{"compound": "m-HfO2", "system": "fluorine atom occupying an oxygen lattice site paired with a niobium atom occupying a hafnium lattice site, charge +1, spin 1/2, on the O site with 3 Hf at a mean 2.08 Å, about C1 symmetry, nucleus: F with 2 Hf at 2.13 to 2.25 Å and 1 Nb at 2.22 Å, part of the defect, 2.22 Å from the atom with the most spin", "method": "HSE06", "remark": "in a test radical the isotropic part was over 25% off the all-electron value", "smallest-magnitude ¹⁹F HFC tensor principal component [MHz]": -15.4, "principal value of A(¹⁹F) with the second-largest magnitude [MHz]": -18.3, "largest-magnitude principal value of the ¹⁹F hyperfine tensor [MHz]": 51.4, "core contribution to the ¹⁹F Fermi-contact hyperfine coupling [MHz]": -10.5}
{"compound": "wurtzite GaN", "space_group": "P63mc", "system": "F on N's site next to Mg on Ga's site, charge 0, spin 1/2, about C1 symmetry, nucleus: F with 1 Mg at 1.99 Å and 2 Ga at 2.02 to 2.03 Å, part of the defect, 2.69 Å from the atom with the most spin", "method": "HSE06", "remark": "this charge is never the stable one; in a test radical the isotropic part was over 25% off the all-electron value", "smallest-magnitude ¹⁹F HFC tensor principal component [MHz]": 1115, "principal value of A(¹⁹F) with the second-largest magnitude [MHz]": 1120, "largest-magnitude principal value of the ¹⁹F hyperfine tensor [MHz]": 1395, "core contribution to the ¹⁹F Fermi-contact hyperfine coupling [MHz]": -36.4}
{"compound": "HfO4Si", "space_group": "I4_1/amd", "system": "fluorine atom occupying an oxygen lattice site paired with a vacancy on the hafnium sublattice, charge 0, spin 1/2, about C1 symmetry, nucleus: F with 1 Si at 1.62 Å and 1 Hf at 2.46 Å, part of the defect, 3.14 Å from the atom with the most spin", "method": "HSE06", "remark": "this charge is never the stable one; in a test radical the isotropic part was over 25% off the all-electron value", "smallest-magnitude ¹⁹F HFC tensor principal component [MHz]": -3.49, "principal value of A(¹⁹F) with the second-largest magnitude [MHz]": -3.56, "largest-magnitude principal value of the ¹⁹F hyperfine tensor [MHz]": 5.24, "core contribution to the ¹⁹F Fermi-contact hyperfine coupling [MHz]": -0.52}
{"compound": "Si2N2O", "space_group": "Cmc21", "system": "Al on Si's site next to F on O's site, charge -1, spin 1/2, about C1 symmetry, nucleus: F with 1 Al at 1.84 Å and 1 Si at 1.93 Å, part of the defect, 1.93 Å from the atom with the most spin", "method": "HSE06", "remark": "this charge is never the stable one; in a test radical the isotropic part was over 25% off the all-electron value", "smallest-magnitude ¹⁹F HFC tensor principal component [MHz]": 676, "principal value of A(¹⁹F) with the second-largest magnitude [MHz]": 686, "largest-magnitude principal value of the ¹⁹F hyperfine tensor [MHz]": 1407, "core contribution to the ¹⁹F Fermi-contact hyperfine coupling [MHz]": -155}